Ga2NCl, sheet by PBE => mean distance to the closest neighbouring atom 2.004 Å, thickness d from the bottommost to the topmost atom 5.591 Å, unit cell dimension a 3.285 Å, b 9.579 Å, average Ga-site bond length (first coordination sphere) 1.880 Å